{"formula": "trigonal HfS2", "sg": "P-3m1", "case": "1T polytype, in tension along [10-10], other stresses relaxed", "xc": "r2SCAN+rVV10", "Young's modulus E in the linear elastic regime [GPa]": 146}